Within hybrid DFT (HSE06), C on O's site next to Ga on Si's site in alpha-quartz SiO2 (P3221) (in its lowest form at each charge) (remark: the supercell may bias an open shell's anisotropy; not checked against measurements) is found to have a strain derivative of the formation energy in charge state 0 under tensile biaxial strain in the (001) plane of 131 meV/%, a rate of change of the formation energy with uniaxial-stress tensile strain along [100], q = 0, lowest value over orientations of -22 meV/% and a highest slope of formation energy vs. tensile strain among defect orientations, uniaxial stress along [100], charge 0 of 162 meV/%.